DFT results

1. V_O near the SiO2/Si0.5Ge0.5(001) interface, Si0.5Ge0.5 strained to Si, 2.0 Å into the amorphous SiO2 from interface 1, total charge +1, reaction: among the atoms of Si-H-Si, a step that breaks Si-H and forms Si-Si and O-H: hybrid DFT (HSE06) (remark: one path at one site in one model; the products have a lower arrangement; not checked against measurements) energy of reaction (final minus initial state) 0.96 eV
2. O vacancy near the interface of SiO2 on 4H-SiC, polar (0001)/(000-1) faces, 3.1 Å into the amorphous SiO2 from interface 1, the Si face, (0001), of 4H-SiC against SiO2, total charge 0, reaction: Si-Si + NH3 → Si-NH2 + H-Si: HISS (remark: one path at one site in one model; the bonds that change differ from those named; an end point may not be fully relaxed; the reactants have a lower arrangement; the products have a lower arrangement; not checked against measurements) energy of reaction (final minus initial state) -0.90 eV
3. near-interface Ge dangling bond with three Ge back-bonds at Al2O3/Ge(001), 0.7 Å into the Ge from interface 1, the upper (001) face of Ge against Al2O3, total charge 0, reaction: Ge-H + H′2 → Ge-H′ + HH′: HISS (remark: one path at one site in one model; an end point may not be fully relaxed; the path dips below its start; not checked against measurements) energy of reaction (final minus initial state) 0.00 eV
4. regular Si-Ge bond near the interface of SiO2 on Ge(001), 0.2 Å into the amorphous SiO2 from interface 2, total charge 0, reaction: Si-Ge + HF → Si-F + H-Ge: HISS (remark: one path at one site in one model; an end point may not be fully relaxed; the path dips below its start; not checked against measurements) energy of reaction (final minus initial state) -0.38 eV
5. an As dangling bond (backed by two Ga and one In) near the interface of Al2O3 on In0.5Ga0.5As(110), 1.1 Å into the In0.5Ga0.5As from interface 2, the lower (110) face of In0.5Ga0.5As against Al2O3, total charge 0, reaction: As-H + H2O → As-OH + H2: hybrid DFT (HSE06) (remark: one path at one site in one model; an end point may not be fully relaxed; the path dips below its start; not checked against measurements) energy of reaction (final minus initial state) 0.92 eV
6. dangling bond on an As atom bonded to two Ga and one As, near the interface of Al2O3 deposited on the As-terminated GaAs(001) surface, 1.6 Å into the GaAs from interface 2, the lower As-terminated (001) face of GaAs against Al2O3, total charge 0, reaction: As-H + H2O → As-OH + H2: r2SCAN+rVV10 (remark: one path at one site in one model; an end point may not be fully relaxed; the path dips below its start; not checked against measurements) energy of reaction (final minus initial state) 0.44 eV
7. Si•(Si₂Ge) dangling bond near the SiO2/Si0.75Ge0.25(110) interface with the Si0.75Ge0.25 held to the Si in-plane lattice, 0.8 Å into the Si0.75Ge0.25 from interface 2, total charge 0, reaction: Si-H → bare Si + H in a nearby bond: RPBE (remark: one path at one site in one model; the products have a lower arrangement; the same calculation in HSE06 missed its lab check) energy of reaction (final minus initial state) 1.90 eV
8. O vacancy near the interface of amorphous SiO2 on monolayer MoS2, 4.5 Å into the amorphous SiO2 from interface 1, total charge 0, reaction: Si-Si + H2O → Si-OH + H-Si: HSE06+D3(BJ) (remark: one path at one site in one model; may include a change elsewhere in the stack; the reactants have a lower arrangement; the products have a lower arrangement; not checked against measurements) energy of reaction (final minus initial state) -0.53 eV
9. near-interface Si dangling bond with two O and one Si back-bonds at SiO2 on Si(110), 1.4 Å into the amorphous SiO2 from interface 1, total charge 0, reaction: Si-Cl + H2O → Si-OH + HCl: DFT (r2SCAN) (remark: one path at one site in one model; not checked against measurements) energy of reaction (final minus initial state) -0.04 eV
10. dangling bond on a silicon atom with two Si and one O nearest neighbors, in the vicinity of the Al2O3/Si(001) interface, 0.6 Å into the Si from interface 2, the lower (001) face of Si against Al2O3, total charge 0, reaction: Si• + HCl → Si-Cl + H: LC-ωPBE (remark: one path at one site in one model; the released atom ends up bonded, not free; an end point may not be fully relaxed; not checked against measurements) energy of reaction (final minus initial state) -1.38 eV
11. a Si dangling bond (backed by three N) near the interface of Si3N4 on the polar faces of Al0.25Ga0.75N, 5.1 Å into the amorphous Si3N4 from interface 2, the N face, (000-1), of Al0.25Ga0.75N against Si3N4, total charge 0, reaction: among the atoms of Si-H + NH3, a step that breaks Si-H, Si-H and N-H and forms Si-H, Si-H and H-N: hybrid DFT (HSE06) (remark: one path at one site in one model; not checked against measurements) energy of reaction (final minus initial state) 0.00 eV
12. a Ge dangling bond (backed by three Ge) near the interface of HfO2 on Ge(001), 0.7 Å into the Ge from interface 2, the lower (001) face of Ge against HfO2, total charge 0, reaction: Ge-H + HF → Ge-F + H2: r2SCAN+rVV10 (remark: one path at one site in one model; an end point may not be fully relaxed; the path dips below its start; not checked against measurements) energy of reaction (final minus initial state) 0.25 eV